{"compound": "K5ScO4", "space_group": "Pmmn", "method": "r2SCAN meta-GGA", "formation energy from the elements [eV/atom]": -1.93}
{"compound": "sodium tricyanomethanide", "space_group": "P-1", "method": "r2SCAN meta-GGA", "formation energy from the elements [eV/atom]": 0.12}